## MoOF4 adsorbed on the Mo(110) surface precovered with 10.7 × 10^14 CO/cm², A = 1.12 nm²
rev-vdW-DF2 results
remark: a ligand has nearly left the adsorbed molecule
q_Bader(ads): -0.43 e
work-function difference between the surface with and without the adsorbate: -0.11 eV
highest harmonic vibrational frequency of the adsorbate: 1028 cm⁻¹

## Al(CH3CH(CH2)CH3)(N(CH3)2) adsorbed on Al-terminated D023-ZrAl3(110)
rev-vdW-DF2 results
q_Bader(ads): -0.49 e
adsorbate-induced work function change, one adsorbate per 1.47 nm²: -0.30 eV
highest harmonic vibrational frequency of the adsorbate: 2988 cm⁻¹

## CH3 adsorbed on the PF3-precovered (3.2 nm⁻²), Al/Ni-terminated NiAl(110) surface, A = 0.94 nm²
rev-vdW-DF2 results
q_Bader(ads): -0.53 e
work-function difference between the surface with and without the adsorbate: -0.21 eV
highest harmonic vibrational frequency of the adsorbate: 2914 cm⁻¹

## incoming F atom adsorbed on Ir(111) with 5.8 O per nm² already on the surface, A = 1.03 nm²
rev-vdW-DF2 results
q_Bader(ads): -0.55 e
work-function difference between the surface with and without the adsorbate: 0.35 eV
highest harmonic vibrational frequency of the adsorbate: 508 cm⁻¹

## SiH3SiH2 adsorbed on Co/Si-terminated CoSi(100) precovered with 8.5 Cl per nm², 1.17 nm² cell
rev-vdW-DF2 results
remark: the surface itself rearranges; the layer rearranges into a higher form than its reference, and a lower one may exist
q_Bader(ads): 0.30 e
work-function difference between the surface with and without the adsorbate: 0.01 eV
highest harmonic vibrational frequency of the adsorbate: 2160 cm⁻¹

## AlH(CH3)2F adsorbed on Al/Ru-terminated RuAl(110)
rev-vdW-DF2 results
q_Bader(ads): -0.50 e
adsorbate-induced work function change, one adsorbate per 1.01 nm²: -0.32 eV
highest harmonic vibrational frequency of the adsorbate: 3013 cm⁻¹

## CF4 adsorbed on the clean Ni(111) surface, not dissociated, surface concentration 1.20E14 cm-2
r2SCAN+rVV10 results
total Bader charge summed over the adsorbate atoms, net of nuclear charge: -0.05 e
ΔΦ_ads: -0.17 eV
adsorbate spin magnetic moment from Hirshfeld partitioning (absolute value): 0.00 μB

## (CH3)3CNH2 on the hfac-covered Ru(0001) surface (1.3 hfac nm⁻²), 1.59 nm² cell, hfac: hexafluoroacetylacetonate
rev-vdW-DF2 results
q_Bader(ads): 0.27 e
work-function difference between the surface with and without the adsorbate: -0.62 eV
highest harmonic vibrational frequency of the adsorbate: 3229 cm⁻¹

## SiCl2 adsorbate on RuSi(110) in the CsCl structure, terminated by both Ru and Si, carrying 14.4 preadsorbed Si per nm², A = 0.97 nm²
rev-vdW-DF2 results
remark: the surface itself rearranges
q_Bader(ads): -0.23 e
work-function difference between the surface with and without the adsorbate: 0.39 eV
highest harmonic vibrational frequency of the adsorbate: 518 cm⁻¹

## W(CO)6 on alpha-cristobalite SiO2(101) bearing 4.9 surface Si-CH3 groups per nm², not dissociated, surface concentration 0.61E14 cm-2
r2SCAN+rVV10 results
total Bader charge summed over the adsorbate atoms, net of nuclear charge: -0.02 e
vacuum energy level shift on adsorption: 0.09 eV

## Hf(NH3)Br on Hf/N-terminated HfN(100)
rev-vdW-DF2 results
q_Bader(ads): 0.07 e
adsorbate-induced work function change, one adsorbate per 1.03 nm²: -0.58 eV
highest harmonic vibrational frequency of the adsorbate: 3407 cm⁻¹

## Ir* on Si-terminated IrSi(011) (b < a < c) pre-covered with 16.5 Si nm⁻², A = 1.57 nm²
rev-vdW-DF2 results
remark: the surface itself rearranges
q_Bader(ads): -1.63 e
work-function difference between the surface with and without the adsorbate: -0.05 eV
highest harmonic vibrational frequency of the adsorbate: 166 cm⁻¹

## HI on Rh(111) with 11.9 preadsorbed F atoms per nm², A = 1.01 nm²
rev-vdW-DF2 results
remark: an adsorbed state may be short-lived
q_Bader(ads): 0.51 e
work-function difference between the surface with and without the adsorbate: -1.22 eV
highest harmonic vibrational frequency of the adsorbate: 2098 cm⁻¹

## ZnEt2 adsorbed on β-Si3N4(0001) with 6.0 Cl and 6.0 NH per nm², not dissociated, surface concentration 0.67E14 cm-2
r2SCAN+rVV10 results
remark: at best metastable, as a reacted form is lower in r2SCAN+rVV10
total Bader charge summed over the adsorbate atoms, net of nuclear charge: 0.00 e
vacuum energy level shift on adsorption: 0.02 eV

## clean amorphous HfO2 with adsorbed ZrCl4, not dissociated, surface concentration 0.84E14 cm-2
r2SCAN+rVV10 results
remark: partly dissociated, with a bond stretched by over 18%; one small patch, and a learned potential made the glass; at best metastable, as a reacted form is lower in r2SCAN+rVV10
total Bader charge summed over the adsorbate atoms, net of nuclear charge: -0.11 e
vacuum energy level shift on adsorption: 1.03 eV

## InMe3 adsorbed on graphite(0001), coverage 0.77 per nm², intact
r2SCAN+rVV10 results
total Bader charge summed over the adsorbate atoms, net of nuclear charge: 0.00 e
ΔΦ_ads: 0.14 eV